First-principles data

With r2SCAN+rVV10, we obtain for cobaltite (cobalt sulfarsenide) a D_calc of 6.47 g/cm³, an energy above the convex hull of competing phases of -79 meV per atom and a crystal binding energy relative to isolated atoms of 4.22 eV/atom. Measurements on CoAsS (Pca21) find a density of 6.33 g/cm³.

Calculations on YPo₃ [Cmcm] with rev-vdW-DF2 yield a D_calc of 8.89 g/cm³, an energy above the convex hull of competing phases of -9 meV per atom and a DOS at the Fermi level of 0.322 per eV per atom.

Calculations on Ca₃Ti₂O₇ [Cmc2₁] with r2SCAN yield a D_calc of 3.81 g/cm³, an energy above the convex hull of competing phases of 11 meV per atom and a crystal binding energy relative to isolated atoms of 6.36 eV/atom. When Ca3Ti2O7 (Cmc21) is measured, the density is 3.75 g/cm³ (annealed at 1200 C).

With r2SCAN, we obtain for cubic perovskite RbPaO₃ a D_calc of 7.19 g/cm³, an energy above the convex hull of competing phases of -161 meV per atom and a crystal binding energy relative to isolated atoms of 6.49 eV/atom.

Calculations on SrPd₂Bi₂ [P2₁/m] with r2SCAN+rVV10 yield a D_calc of 9.48 g/cm³, an energy above the convex hull of competing phases of -15 meV per atom, a crystal binding energy relative to isolated atoms of 3.80 eV/atom and a DOS at the Fermi level of 0.41 per eV per atom.

With r2SCAN, we obtain for Pd₅InTe [P4/mmm] a D_calc of 10.47 g/cm³, an energy above the convex hull of competing phases of 2 meV per atom, a crystal binding energy relative to isolated atoms of 4.04 eV/atom and a DOS at the Fermi level of 0.40 per eV per atom.

With r2SCAN, we obtain for Ta3Mo [Fm-3m] a D_calc of 15.33 g/cm³, an energy above the convex hull of competing phases of 58 meV per atom, a crystal binding energy relative to isolated atoms of 7.44 eV/atom and a DOS at the Fermi level of 1.01 per eV per atom.

With r2SCAN+U, we obtain for ordered Ba₀.₅Sr₀.₅Cu₂V₂O₈ [I4̄2d] a D_calc of 4.75 g/cm³ and an energy above the convex hull of competing phases of 7 meV per atom.

With r2SCAN+rVV10, we obtain for La₂Hg₃Sn₃ [Pmmm] a D_calc of 9.74 g/cm³, an energy above the convex hull of competing phases of 23 meV per atom, a crystal binding energy relative to isolated atoms of 3.22 eV/atom and a DOS at the Fermi level of 0.50 per eV per atom.

With r2SCAN, we obtain for Zn2TiO4 [P4322] a D_calc of 5.33 g/cm³, an energy above the convex hull of competing phases of 12 meV per atom and a crystal binding energy relative to isolated atoms of 5.05 eV/atom. In the lab, Zn2TiO4 (spinel, Fd-3m) shows a density of 5.32 g/cm³ (X-ray density).

With r2SCAN+rVV10, we obtain for L12 Ni₃Ge [Pm3̄m] a D_calc of 9.46 g/cm³, an energy above the convex hull of competing phases of -42 meV per atom, a crystal binding energy relative to isolated atoms of 4.96 eV/atom and a DOS at the Fermi level of 0.53 per eV per atom.

Calculations on Ca₂Pt₃O₈ [R3̄m] with r2SCAN yield a D_calc of 7.67 g/cm³, an energy above the convex hull of competing phases of -20 meV per atom and a crystal binding energy relative to isolated atoms of 4.90 eV/atom.

Calculations on CuPdF₄ [P2₁/c] with r2SCAN yield a D_calc of 5.21 g/cm³, an energy above the convex hull of competing phases of 57 meV per atom and a crystal binding energy relative to isolated atoms of 3.48 eV/atom.

Calculations on Ba₂PtAu [Amm2] with r2SCAN yield a D_calc of 8.78 g/cm³, an energy above the convex hull of competing phases of 14 meV per atom, a crystal binding energy relative to isolated atoms of 4.12 eV/atom and a DOS at the Fermi level of 0.54 per eV per atom.

Calculations on Cu₂BeSnTe₄ [I4̄] with r2SCAN+rVV10 yield a D_calc of 5.96 g/cm³, an energy above the convex hull of competing phases of 15 meV per atom and a crystal binding energy relative to isolated atoms of 3.43 eV/atom.

With vdW-DF3-opt2, we obtain for NbTeSe [R3m] a D_calc of 6.91 g/cm³, an energy above the convex hull of competing phases of 28 meV per atom and a DOS at the Fermi level of 1.17 per eV per atom.

With r2SCAN, we obtain for Ba₂(CN₂)F₂ [P3̄m1] a D_calc of 4.15 g/cm³, an energy above the convex hull of competing phases of 6 meV per atom and a crystal binding energy relative to isolated atoms of 5.61 eV/atom.

With r2SCAN, we obtain for Sc₃TaN₄ [R3̄m] a D_calc of 6.97 g/cm³, an energy above the convex hull of competing phases of 69 meV per atom, a crystal binding energy relative to isolated atoms of 6.86 eV/atom and a DOS at the Fermi level of 0.20 per eV per atom.

Calculations on TlAc3O6 [Cmc21] with r2SCAN+rVV10 yield a D_calc of 8.97 g/cm³, an energy above the convex hull of competing phases of -10 meV per atom and a crystal binding energy relative to isolated atoms of 6.05 eV/atom.

With r2SCAN, we obtain for ScZr₄N₄ [I4/m] a D_calc of 6.41 g/cm³, an energy above the convex hull of competing phases of 45 meV per atom, a crystal binding energy relative to isolated atoms of 6.89 eV/atom and a DOS at the Fermi level of 0.37 per eV per atom.

Calculations on RbAuS₂ [P4/mbm] with r2SCAN+rVV10 yield a D_calc of 5.55 g/cm³, an energy above the convex hull of competing phases of -25 meV per atom and a crystal binding energy relative to isolated atoms of 3.37 eV/atom.

Calculations on AgAuTe [P2₁/c] with r2SCAN yield a D_calc of 9.39 g/cm³, an energy above the convex hull of competing phases of 3 meV per atom, a crystal binding energy relative to isolated atoms of 2.95 eV/atom and a DOS at the Fermi level of 0.09 per eV per atom.

With r2SCAN+rVV10, we obtain for Ce₄ZrO₁₀ [R3̄m] a D_calc of 7.02 g/cm³, an energy above the convex hull of competing phases of 27 meV per atom and a crystal binding energy relative to isolated atoms of 7.21 eV/atom.

Calculations on V₈O [I4/mmm] with r2SCAN yield a D_calc of 6.25 g/cm³, an energy above the convex hull of competing phases of 11 meV per atom, a crystal binding energy relative to isolated atoms of 5.00 eV/atom and a DOS at the Fermi level of 0.90 per eV per atom.

Calculations on arsenopyrite-type RuSbTe [P2₁/c] with r2SCAN+rVV10 yield a D_calc of 8.75 g/cm³, an energy above the convex hull of competing phases of -36 meV per atom and a crystal binding energy relative to isolated atoms of 4.39 eV/atom. Experiment gives RuSbTe (P21/c) a density of 8.87 g/cm³ (arsenopyrite type, 298 K, X-ray density).

Calculations on Ba₂O [R3̄m] (no spin) with HSE06 yield a D_calc of 4.85 g/cm³.

Calculations on NdMg₄Ga₂ [Cmmm] with r2SCAN yield a D_calc of 4.06 g/cm³, an energy above the convex hull of competing phases of 10 meV per atom and a DOS at the Fermi level of 0.40 per eV per atom.

Calculations on monoclinic zinc diarsenide with r2SCAN yield a D_calc of 5.12 g/cm³, an energy above the convex hull of competing phases of -92 meV per atom and a crystal binding energy relative to isolated atoms of 2.62 eV/atom. Experiment gives it a density of 4.94 g/cm³ (monoclinic).

With r2SCAN, we obtain for BaSF [C2/m] a D_calc of 4.57 g/cm³, an energy above the convex hull of competing phases of -14 meV per atom and a crystal binding energy relative to isolated atoms of 4.90 eV/atom.

With r2SCAN, we obtain for TiSnO₄ [Cmm2] a D_calc of 5.65 g/cm³, an energy above the convex hull of competing phases of 24 meV per atom and a crystal binding energy relative to isolated atoms of 5.79 eV/atom.

With r2SCAN+rVV10, we obtain for ordered Mg₀.₂₅Cd₀.₂₅Zn₀.₅Te [I4̄] a D_calc of 5.22 g/cm³, an energy above the convex hull of competing phases of 10 meV per atom and a crystal binding energy relative to isolated atoms of 2.71 eV/atom.

Calculations on RuO2 [I41/amd] with r2SCAN yield a D_calc of 6.15 g/cm³, an energy above the convex hull of competing phases of 223 meV per atom, a crystal binding energy relative to isolated atoms of 4.96 eV/atom and a DOS at the Fermi level of 0.25 per eV per atom. Experimentally, RuO2 (P42/mnm) has a density of 7.2 g/cm³ (293 K) and a cohesive energy of 5.02 eV per atom (heats of formation).